According to r²SCAN, Os diffusing by the vacancy mechanism in gold [Fm-3m] (on Au's site, paired with a vacancy of Au) (remark: not checked against measurements) has a 3D migration barrier of 1.36 eV, an energy of the highest solute–vacancy exchange transition state above the lowest-energy solute–vacancy pair of 1.36 eV and a vacancy–solute binding energy, positive for attraction of 0.05 eV. According to r²SCAN+rVV10//rev-vdW-DF2, the reaction Ru(EtCp)(dmpd)* → Ru(cyclo[C(CH2CH3)CCHCHCH])(dmpd)* + H* on Ru(10-15) precovered with 11.8 H per nm² (1.69 nm² cell, dmpd: 2,4-dimethylpentadienyl) (remark: the same calculation in rev-vdW-DF2 missed its lab check on clean surfaces' barriers; the barrier may be far too high, as the path may not begin at the reactant's lowest pose) has a forward barrier E_a,fwd, referenced to the adsorbed reactant of 0.99 eV and a transition-state energy referenced to the vapor-phase reactant of -2.31 eV. At the RPBE on rescaled r²SCAN geometries level, a free-standing [10-10] NW (diameter 1.03 nm) of intermetallic Pt2Al3 [P-3m1] (38 atoms per repeat, as Al22Pt16) (remark: not checked against measurements) shows an energy ΔE above the bulk crystal at T = 0 K with Pt metal as the reservoir for atoms in excess of stoichiometry of 0.551 eV/atom and a 0 K surface excess energy per nominal area with a metallic Pt reservoir for off-stoichiometric atoms of 1.39 J m⁻². According to r²SCAN, Co diffusing along the Σ11 (113)[1-10] STGB of fcc Cu (remark: this method missed its lab check) has an energy barrier for migration along [1-10] of the pair formed by Co on a Cu site and a Cu vacancy of 0.38 eV, an energy barrier for migration along [33-2] of the pair formed by Co on a Cu site and a Cu vacancy of 0.83 eV, a barrier to cobalt migration by an interstitial or interstitialcy mechanism along [1-10] of 0.67 eV and a barrier to cobalt migration by an interstitial or interstitialcy mechanism along [33-2] of 0.72 eV. At the r²SCAN level, (Li, Ti)-codoped w-GaN with Li on 12.5% and Ti on 25% of cation sites (stress-free, one quasi-random Ga30Ti12Li6N48 cell, uniform polarization reversal through the layered hexagonal structure) (remark: not checked against measurements) shows a switching barrier E_b of 181.8 meV per formula unit, an E_reversed − E_initial (dopants fixed in place) of -5.5 meV per formula unit and a switched charge density along c divided by two (P_s) of 122.2 μC/cm². According to r²SCAN molecular dynamics, the recoil ejection of Hf from the surface of amorphous HfO2 with 6.7 OH per nm² (kick along the outward normal to the Hf atom, which has 7 Hf-O bonds to the surface and lies 4.27 Å below the highest atom, 1.19 nm² cell at 0 K, one trajectory after a recoil of 27.55 eV, the departing fragment being the kicked atoms with any ligands that hung on them, less any that have broken away) (remark: a learned potential made the glass) has a m_sph of the departing fragment at t = 10.3 fs of 0.00 Bohr magnetons, a m_sph of the departing fragment at t = 19.3 fs of 0.00 Bohr magnetons, a m_sph of the departing fragment at t = 29.8 fs of 0.00 Bohr magnetons, a m_sph of the departing fragment at t = 40.3 fs of 0.00 Bohr magnetons, a m_sph of the departing fragment at t = 52.3 fs of 0.00 Bohr magnetons and a m_sph of the departing fragment at t = 65.8 fs of 0.00 Bohr magnetons. According to HISS, C on Ga's site with added H near the interface of Al2O3 on GaN(0001) (1.3 Å into the GaN from interface 1, the Ga face, (0001), of GaN against Al2O3) (remark: one site in one model; the passivant doesn't stay bonded at the defect; its depth differs with its charge; the same calculation in HSE06 missed its lab check) has an E(+2/0) − E_V, with E_V of GaN of 2.13 eV. At the DD-PBE0 level, H interstitial in amorphous In-Ti-O (In:Ti = 5:1) (mean over samples, Fermi level at the conduction band minimum, against ½H2) (remark: a learned potential made the glass; not checked against measurements; single trapped electrons weren't searched, and may be lower in hybrids) shows a ΔE_f of the most stable configuration among the sites, q = +1 of -0.82 eV and a formation energy at the energetically preferred site for net charge -1, taking only the hydride form for the -1 state of 0.40 eV.